First-principles data

compound; space group; theory; result
IrTi3Hf2; #194; r²SCAN; net magnetic moment μ 0.15 μB per atom
Au2Na6O; #225; r²SCAN; formation enthalpy -0.58 eV/atom
Ag2SbSe2S; Cmc21; r²SCAN+rVV10; mass density 5.95 g cm⁻³
Ru2FeSr6O12; #12; r²SCAN+U; density of states at the Fermi level 0.25 per eV per atom
La2Pd5P2; P4/mmm; r²SCAN; "V_zz at the P nucleus 8.46 ×10²¹ V/m²; η of the EFG at P 0.00"
ZnIrBa3; #11; r²SCAN+rVV10; "Ba 5p PDOS per atom integrated over occupied states 6.0; occupied Ba 5p band centre relative to E_F -14.09 eV; Ir 5d PDOS per atom integrated over occupied states 8.8; occupied Ir 5d band centre relative to E_F -1.96 eV; Zn 3d PDOS per atom integrated over occupied states 10; occupied Zn 3d band centre relative to E_F -7.31 eV"
yttrium molybdate; #15; r²SCAN; second-order elastic constant C46 -0.5 GPa
TiNa6I8; #166; HSE; largest magnitude of the magnetisation integrated over one Ti-centred atomic sphere 1.73 μ_B
C7H8Br3N; #14; r²SCAN+rVV10; "m_h* (17° from c*) 16 m0; b-axis hole mass m_h,b 17 m0; hole band mass in a direction inclined at 17° to [100] 22 m0"
C21H44LiN3Si2; P1; r²SCAN+rVV10; hole mass m_h at 14 degrees from [111] 27 m0
Zn3CaO4; #38; r²SCAN; calculated E_g^dir 1.71 eV
Co3YC; #221; r²SCAN; "abs. cross section per particle volume (small sphere in water, 400–700 nm) 13 μm²/μm³; abs. cross section per particle volume (small sphere in water, 700–1350 nm) 4.3 μm²/μm³"
ThHf2N4; Cmcm; r²SCAN; "abs. cross section per particle volume (small sphere in water, 400–700 nm) 3.8 μm²/μm³; abs. cross section per particle volume (small sphere in water, 700–1350 nm) 1.3 μm²/μm³"
AcCe3La4N8; #166; r²SCAN; "La 5d PDOS per atom integrated over occupied states 1.4; occupied La 5d band centre relative to E_F -2.41 eV; La 4f PDOS per atom integrated over occupied states 0.2; occupied La 4f band centre relative to E_F -2.16 eV; Ce 5d PDOS per atom integrated over occupied states 1.6; occupied Ce 5d band centre relative to E_F -2.55 eV"
C4H7KO6; Cc; r²SCAN+rVV10; electron effective mass 4.00 m0
Rh2SrB2; #139; r²SCAN; maximum ρλ over the transport axes 72.5 ×10⁻¹⁶ Ω m²